[r²SCAN] Σ5 (310)[001] symmetric tilt grain boundary of Cu3Au-type Al3Sc with substitutional P on Al sites, solute concentration per unit boundary area: 0.95 nm⁻²: shortest P-Al distance = 2.38 Å, shortest P-Sc distance = 2.62 Å, expansion normal to the boundary, relative to the clean one = 0.02 Å